We ran RPBE on a N interstitial defect (Nᵢ) in PtAl₂ (Fm3̄m, No. 225) (displacing one Pt atom from its lattice site) (remark: not checked against measurements; a lower pair with a displaced host atom isn't counted) and found that its formation energy relative to the most stable N site in the extreme Pt-rich limit, where a native defect has zero formation energy is 0.00 eV, its formation energy relative to the most stable N site in the extreme Al-rich limit, where a native defect has zero formation energy is 1.03 eV and its E_f − E_f,min for N sites at mid-range chemical potentials is 0.33 eV.